Calculated properties

According to DFT-PBEsol, K2InAs in P63/mmc has an electronic density of states near the Fermi level (within about 0.2 eV) of 0.410 states/eV per atom. According to LAK, corundum-type Ti2O3 in R-3c, No. 167 (+3% biaxial strain in the (0001) plane) (remark: doubtful) has an electronic density of states near the Fermi level (within about 0.2 eV) of 0.187 states/eV per atom. According to PBE+D3, Na2Mg2GeSe in Pmm2, No. 25 has an electronic density of states near the Fermi level (within about 0.2 eV) of 0.241 states/eV per atom. According to revPBE, TaTiN2 in P4/mmm, No. 123 has an electronic density of states near the Fermi level (within about 0.2 eV) of 0.444 states/eV per atom and an average band velocity magnitude at E_F of 8.396 10⁵ m/s. According to optB88-vdW, Mg4VN4 in P-43m, No. 215 has an electronic density of states near the Fermi level (within about 0.2 eV) of 0.318 states/eV per atom, a spin polarisation of the electronic states near the Fermi level of 99.96 % and a maximum site-projected spin moment of 0.996 Bohr magnetons. At the DFT-PBEsol level, FeMnCdPb in P4mm, No. 99 (at 4.5 GPa) shows an electronic density of states near the Fermi level (within about 0.2 eV) of 0.869 states/eV per atom, an average band velocity magnitude at E_F of 2.734 10⁵ m/s, a spin polarisation of the electronic states near the Fermi level of -57.09 % and a maximum site-projected spin moment of 3.380 Bohr magnetons. According to LAK, HfMoS4 in Pm has an electronic density of states near the Fermi level (within about 0.2 eV) of 0.473 states/eV per atom. At the LDA (VWN) level, ordered Sn0.5Ge0.5 in I-4m2, No. 119 shows an electronic density of states near the Fermi level (within about 0.2 eV) of 0.462 states/eV per atom and an average band velocity magnitude at E_F of 12.06 10⁵ m/s.